First-principles data

Calculations on a substitutional Be impurity at the C site (BeC) in 4H-SiC (-2 charged defect on a quasi-cubic C site of the 4H lattice) with HSE06 yield a Be-Si bond length (4 nearest Si atoms) of 1.93 Å and a Be–Si bond-stretching force constant (4 nearest Si neighbours) of 15.0 eV/Å².